Calculated properties

With LDA on r2SCAN+rVV10 geometries, we obtain for a free-standing (011) film of 8 cation layers cut from polar orthorhombic (Pca21) ZrO2 (polar axis c, with 1 HCl taken up on each face per 38 Å² cell) (remark: not checked against measurements) a bulk energy difference ΔE, parent phase minus monoclinic (P21/c) phase of 40.1 meV per cation.
With r2SCAN on r2SCAN+rVV10 geometries, we obtain for an unsupported 3-cation-layer Hf<sub>0.5</sub>Zr<sub>0.5</sub>O<sub>2</sub> (210) slab cleaved from the antipolar Pbca phase (indexing cell: 10.0 × 5.2 × 5.1 Å, cation order: alternating Hf/Zr planes, adsorbates: none) (remark: not checked against measurements) a bulk energy difference ΔE, parent phase minus monoclinic (P21/c) phase of 41.3 meV per cation.
With one-shot HSE06 on r2SCAN+rVV10 orbitals and geometries, we obtain for a free-standing (100) film of 8 cation layers cut from tetragonal (P42/nmc) HfO2 (indexed on a 3.6 × 3.6 × 5.2 Å cell, bare) (remark: not checked against measurements) a bulk energy difference ΔE, parent phase minus monoclinic (P21/c) phase of 155.5 meV per cation.